| compound | case | theory | remark | ⁷¹Ga quadrupolar coupling constant C_Q [MHz] |
|---|---|---|---|---|
| low-density amorphous structure of InGaZnO4 at 4.75 grams per cubic centimetre | Ga atom (bonded to 5 O at 1.86 to 2.01 Å), undefected host, quenched structure no. 4 | HSE06 on r²SCAN geometries | such values missed their lab check; a learned potential made the glass; the sign means little, as η is near 1 | -8.8 |